Computed values

At the r2SCAN+rVV10 level, the band of the rock of SiH3 bonded to Ge (2 modes per cell) at the reacting site after the step SiH3CH3(g) → SiH3* + CH3* (at neighbouring atoms of two dimers in one row (bare Ge and bare Ge)) on (001) face of silicon (2×1 structure, rest of the surface covered with H) (2.4 nm² surface cell) (remark: not checked against measurements; this method's intensities are noisy on Si and Ge, and weak ones by twofold or more; the product may have lower forms) shows an infrared intensity I⊥ (per cell, field perpendicular to the surface plane) of 1.3 km/mol.